r2SCAN+rVV10 gives Ba$_2$RbS$_5$U (No. 71) an effective mass of electrons of 4.60 m0.
r2SCAN+U shifted to the HSE06 gap gives BrCeMoO$_4$ (No. 7) a n(0) of 2.11, an electronic part of the relative permittivity (ε$_{el}$) of 4.46, an index of refraction at 589 nm of 2.18, a static electronic birefringence of 0.056, an optical birefringence at 589 nm of 0.064 and a direct absorption onset at α = 1 μm⁻¹ of 2.78 eV.
r²SCAN predicts that AlCr$_8$V$_3$ (No. 156) has a plasma energy ħω_p of 2.75 eV, an rms band velocity at the Fermi level of 2.47 ×10⁵ m/s, a λ × ρ$_0$ of 17.9 ×10⁻¹⁶ Ω m², a minimum plasma frequency of 1.86 eV, a ħω_p (max) of 3.10 eV and a figure of merit ρλ along the optimal transport axis of 15.0 ×10⁻¹⁶ Ω m².
r²SCAN predicts that Co$_2$IrNb$_2$ (No. 127) has a magnitude of m$_s$(Co) with SOC of 1.10 μB.
r²SCAN predicts that F$_8$PaRbTl$_2$ (No. 119) has a main component V$_{zz}$ of the EFG tensor at Rb of -2.54 ×10²¹ V/m², an EFG asymmetry parameter η at the Rb site of 0.00, a size of the Rb NMR quadrupolar coupling C$_Q$ of 8.21 MHz, a highest ν$_{NQR}$(Rb) of 4.11 MHz, a main component V$_{zz}$ of the EFG tensor at Pa of 0.57 ×10²¹ V/m² and an EFG asymmetry parameter η at the Pa site of 0.00.
r²SCAN gives CoHfZn (No. 63) a mean atomic volume of 14.8 A^3/atom.
r²SCAN gives O$_7$P$_2$Ti (No. 14) a m$_h$* (2° from a) of 4.8 m0 and a m$_h$* (2° from c*) of 48 m0.
r²SCAN predicts that DyGaPt (No. 62) has a shear elastic modulus of 34.2 GPa, a tensile modulus of 94.1 GPa, a Poisson's ratio of 0.37, a theoretical density of 12.3 g/cm^3, an inverse volume compressibility of 123 GPa and a Ranganathan–Ostoja-Starzewski anisotropy index of 1.2.
r²SCAN gives AmCu$_3$O$_7$RaSr (No. 25) a theoretical SOC-corrected band gap of 0.00 eV.
r²SCAN gives LaScMgZn (P4mm) a main component V$_{zz}$ of the EFG tensor at La of -11.9 ×10²¹ V/m², an EFG asymmetry parameter η at the La site of 0.00, a size of the La NMR quadrupolar coupling C$_Q$ of 59.2 MHz, a highest ν$_{NQR}$(La) of 12.7 MHz, a main component V$_{zz}$ of the EFG tensor at Sc of 2.24 ×10²¹ V/m² and an EFG asymmetry parameter η at the Sc site of 0.00.
r²SCAN predicts that LaMoMnSi2 (I-4m2) has a main component V$_{zz}$ of the EFG tensor at Si of -2.86 ×10²¹ V/m² and an EFG asymmetry parameter η at the Si site of 0.86.
r2SCAN+rVV10 gives Cs3Zr2Cl9 (P63/mmc) a mean atomic volume of 29.9 A^3/atom.